DFT results

Within r2SCAN ΔSCF on r2SCAN+rVV10 geometries, a surface Ru atom (bonded to 6 Al and 4 Ru, and to 2 C of the adsorbate; 0.2 Å above the adsorbate-free surface's top heavy atom) beside intact adsorbed C2H4 on bare RuAl(110) (coverage 1.00 per nm²) (remark: its lab check passed, but had no case like this; its calibration, in a metal, may not carry over) is found to have a Ru 3d5/2 BE (vs. EF, one-point calibration to experiment) of 279.03 eV.
A surface Ru atom (bonded to 9 Ru, and to O of the adsorbate; level with the adsorbate-free surface's top heavy atom) beside reacted HCOOH (split into CHO2 (on Ru) and H (on Ru)) on adsorbate-free Ru (0001) facet (surface coverage 0.99 nm⁻²) was studied in r2SCAN ΔSCF on r2SCAN+rVV10 geometries (remark: other products may be lower), where its Ru 3d5/2 BE (vs. EF, one-point calibration to experiment) equals 279.84 eV, its EB(Ru 3d5/2) − EB(substrate Ru 3d5/2) equals -0.16 eV, its Ru 3d5/2 initial-state shift vs. the substrate line equals -0.09 eV and its final-state term of ΔEB(Ru 3d5/2) relative to the substrate peak equals -0.07 eV.